Formula; Symmetry; System; measured; Theory; Remark; Result
InLa; Pm-3m; in the unit cell of ThLa; -; PBEsol; -; "electronic density of states near the Fermi level (within about 0.2 eV) 0.627 states/eV per atom; mean magnitude of the group velocity on the Fermi surface 3.505 10⁵ m/s; polycrystalline shear modulus in the Voigt-Reuss-Hill approximation 19.03 GPa; isotropic Young's modulus in the Voigt–Reuss–Hill (VRH) scheme 49.12 GPa; elastic stiffness constant C11 50.35 GPa; elastic stiffness constant C12 33.51 GPa"
GeTa4C4Sn; P3m1; -; -; AM05; -; electronic density of states near the Fermi level (within about 0.2 eV) 0.297 states/eV per atom
alpha-tin; Fd-3m; under 2 GPa pressure; -; r2SCAN+D3(BJ); -; electronic density of states near the Fermi level (within about 0.2 eV) 0.014 states/eV per atom
CdSnSe2; P4mm; -; -; LDA; doubtful; electronic density of states near the Fermi level (within about 0.2 eV) 0.259 states/eV per atom
CdSiSb2; R3m; in the unit cell of PbSiSb2; -; LDA; -; "electronic density of states near the Fermi level (within about 0.2 eV) 0.689 states/eV per atom; mean magnitude of the group velocity on the Fermi surface 4.416 10⁵ m/s"
WCrO6; P4/mmm; under 6 GPa pressure; -; PBE; -; electronic density of states near the Fermi level (within about 0.2 eV) 0.398 states/eV per atom
HgSiN2; P3m1; under 10 GPa pressure; -; r2SCAN+D3(BJ); doubtful; electronic density of states near the Fermi level (within about 0.2 eV) 0.059 states/eV per atom
Zr6FeTe2; P-62m; [0001], [11-20] shear strain component = +0.75%; -; LDA; -; electronic density of states near the Fermi level (within about 0.2 eV) 0.905 states/eV per atom
NbTe2; R3m; on the lattice of MoTe2; -; rev-vdW-DF2; -; "electronic density of states near the Fermi level (within about 0.2 eV) 1.107 states/eV per atom; mean magnitude of the group velocity on the Fermi surface 2.002 10⁵ m/s"
Pt4GeSi; P-6m2; -; -; PBE; -; electronic density of states near the Fermi level (within about 0.2 eV) 0.442 states/eV per atom
Hf2MoCN2; Imm2; -; -; PW91; -; electronic density of states near the Fermi level (within about 0.2 eV) 0.392 states/eV per atom
PdPtGeSi; Pm; in the unit cell of CoPtGeSi; -; r2SCAN; -; electronic density of states near the Fermi level (within about 0.2 eV) 0.212 states/eV per atom
LiHg2Si2; P4/mbm; -; -; PW91; -; electronic density of states near the Fermi level (within about 0.2 eV) 0.400 states/eV per atom
Ga4P3; R-3m; -; -; LDA; doubtful; electronic density of states near the Fermi level (within about 0.2 eV) 0.325 states/eV per atom
Mn6IrNi; P-6m2; -; -; r2SCAN; -; electronic density of states near the Fermi level (within about 0.2 eV) 0.758 states/eV per atom
WAl2; Fm-3m; in the unit cell of TaAl2; -; PW91; -; "electronic density of states near the Fermi level (within about 0.2 eV) 1.223 states/eV per atom; mean magnitude of the group velocity on the Fermi surface 3.376 10⁵ m/s"
NiPt; Pm-3m; -; -; PBE; -; electronic density of states near the Fermi level (within about 0.2 eV) 1.699 states/eV per atom
KLaNb2Se6; P4/mmm; -; -; WC; -; electronic density of states near the Fermi level (within about 0.2 eV) 0.503 states/eV per atom
ordered Ta0.5Nb0.5Ga3; P4/mmm; (001)-plane biaxial strain: -1.5%; -; LDA; -; electronic density of states near the Fermi level (within about 0.2 eV) 0.162 states/eV per atom
monoclinic Cr3Se4; -; uniaxially strained by +2% along [010]; unstrained Cr3Se4 (C2/m): ordered moment = 4 μB (for Cr, 4.2 K, Cr I site); MS2; -; "electronic density of states near the Fermi level (within about 0.2 eV) 0.263 states/eV per atom; spin polarisation in the vicinity of the Fermi level 83.35 %; maximum site-projected spin moment 3.491 Bohr magnetons; elastic strain energy 2.502 meV/atom; stress along the uniaxial loading direction (positive for tension) 2.085 GPa"
La2CoP2Se; P-6m2; -; -; LDA; -; "electronic density of states near the Fermi level (within about 0.2 eV) 1.015 states/eV per atom; spin polarisation in the vicinity of the Fermi level -97.64 %; maximum site-projected spin moment 2.186 Bohr magnetons"
Sn2CSi; P3m1; +2.4% [0001] uniaxial strain, lateral dimensions fixed; -; PBEsol; -; "electronic density of states near the Fermi level (within about 0.2 eV) 0.212 states/eV per atom; mean magnitude of the group velocity on the Fermi surface 4.247 10⁵ m/s; elastic strain energy 6.604 meV/atom; stress along the uniaxial loading direction (positive for tension) 4.043 GPa"
NbWO4; Cmmm; +4.5% shear strain between [001] and [100]; -; PBEsol; doubtful: the average over energy may be far from the value at the Fermi level itself, and can even change the other way; electronic density of states near the Fermi level (within about 0.2 eV) 0.474 states/eV per atom
PtNi3Ge4; Pm; (100)-plane biaxial strain: +1.5%; -; optB86b-vdW; -; electronic density of states near the Fermi level (within about 0.2 eV) 0.350 states/eV per atom